Task: estimate the r2SCAN+rVV10 result for an N atom (in C2H7InNO; bonded to 2 C and In, and to Zn of the surface) of the adsorbed product of the step O-In(NMe2)2* + H2O → O-In(NMe2)(OH)* + HNMe2 (earlier: In(NMe2)3 monomer binds at O-H and loses NMe2 as HNMe2) on hydroxyl-covered wurtzite-type ZnO(0001) bearing 5.6 bridge-bonded OH groups per square nanometer (θ = 0.92 nm⁻²) (remark: the slab has an unscreened polarization field; the product may have lower forms).
Answer: length of the N–C bond 1.47 Å, length of the N–In bond 2.21 Å, bond length between adsorbate N and surface Zn 2.03 Å and vertical distance above the highest heavy atom of the adsorbate-free surface 0.9 Å